crystal & case & theory & remark & result \\
\hline
acetylacetone (enol) adsorbed on chlorinated α-Al2O3(0001), with 5.1 terminal Cl and 5.1 bridging OH per nm² & undissociated, 0.73 molecules/nm² & RPBE-D3//r2SCAN+rVV10 & not checked against measurements & electronic adsorption energy ΔE$_{ads}$, exothermic negative -0.75 eV \\
SiH$_{3}$N(CH$_{3}$)$_{2}$ adsorbed on the Si-terminated NbSi$_{2}$(10$\bar{1}$2) surface pre-covered by 16.3 F nm⁻² & supercell area of 1.53 nm² & rev-vdW-DF2 & this method missed its lab check on clean surfaces; the surface itself rearranges; it may split as it lands; the layer has a lower arrangement that the search missed; may include a further rebuilding of the surface & adsorbate binding energy (negative = attractive) -0.53 eV \\